First-principles data

r2SCAN run on LaBiO3 (R3c) finished: mh (∥ ab) = 4.0 m₀, hole effective mass along [001] = 4.2 m₀
r²SCAN+rVV10 run on Sm(IO3)3·2H2O (P-1) finished: shear modulus of elasticity = 19.3 GPa, Young modulus = 48.2 GPa, Poisson's ratio = 0.25, ρ = 4.96 g/cm^3, modulus of hydrostatic compression = 30.0 GPa, elastic anisotropy index Aᵁ = 1.2
r²SCAN+U run on dugganite-type Pb3Mn3(TeO6)(PO4)2 finished: O 2p orbital occupancy per atom = 5.1, band center ε_2p − E_VBM of occupied O states = -3.74 eV
r2SCAN run on Sc2PdZn (P4/mmm) finished: shear modulus of elasticity = 44.7 GPa, Young modulus = 117 GPa, Poisson's ratio = 0.31, ρ = 5.99 g/cm^3, modulus of hydrostatic compression = 101 GPa, elastic anisotropy index Aᵁ = 0.49
r2SCAN run on SrNiCuGe2 (I-4m2) finished: partial DOS of Sr 4d states at EF per eV and Sr atom = 0.45, partial DOS of Ni 3d states at EF per eV and Ni atom = 0.82, partial DOS of Cu 3d states at EF per eV and Cu atom = 0.17, partial DOS of Ge 4s states at EF per eV and Ge atom = 0.045, partial DOS of Ge 4p states at EF per eV and Ge atom = 0.48
r2SCAN run on CaRh6Se8 (R-3) finished: Rh 4d orbital occupancy per atom = 8.1, occupied Rh 4d band center relative to the Fermi level = -2.75 eV, Se 4p orbital occupancy per atom = 4.4, occupied Se 4p band center relative to the Fermi level = -4.17 eV
r2SCAN run on In9Ga2Sn (P4/mmm) finished: average volume of indium atoms by Bader partitioning = 25.2 Å3, average volume of gallium atoms by Bader partitioning = 22.7 Å3, average volume of tin atoms by Bader partitioning = 28.6 Å3
r2SCAN run on Mg4RuIrGe2 (P-6m2) finished: Ge 4p orbital occupancy per atom = 3.4, occupied Ge 4p band center relative to the Fermi level = -3.48 eV
r2SCAN run on Ti4Fe2As3 (Amm2) finished: stiffness coefficient c44 = 85.3 GPa, stiffness coefficient c55 = 104 GPa, stiffness coefficient c66 = 103 GPa
r²SCAN+U run on Ba4Nb3VO12 (Im-3m) finished: reflection dip wavelength λ_dip = 540 nm, reflectivity at the dip wavelength = 4 %
r²SCAN+rVV10 run on CsK2Na3I6 (C2/m) finished: V/N = 39.7 Å^3/atom
HSE06 run on ScCrNbO6 (P-31c) finished: calculated energy band gap = 2.17 eV
r2SCAN run on Ta6Cr5Al (Immm) finished: magnetic moment per atom = 0.00 μB/atom
r2SCAN run on Ti4Mo5 (C2/m) finished: V/N = 15.8 Å^3/atom
r²SCAN+rVV10 run on K3NbSe4 (Pnma) finished: shear modulus of elasticity = 8.5 GPa, Young modulus = 22.2 GPa, Poisson's ratio = 0.30, ρ = 3.43 g/cm^3, modulus of hydrostatic compression = 18.8 GPa, elastic anisotropy index Aᵁ = 0.23
r²SCAN+rVV10 run on ordered CsIn0.5Ga0.5S2 (Fddd) finished: minimum gallium–sulfur bond distance d_min = 2.30 Å, minimum indium–sulfur bond distance d_min = 2.46 Å, minimum cesium–sulfur bond distance d_min = 3.66 Å